Calculated properties

## Bi₂Se₂Te, two-dimensional structure, 2L, parallel orientation, Se eclipsing Se
PBE+D3(BJ) results
bilayer binding energy: 0.218 J/m²